1. Ag2 Cl6 K2 Ni1 (No. 12): r2SCAN+U+rVV10 enthalpy of formation -1.2 eV/atom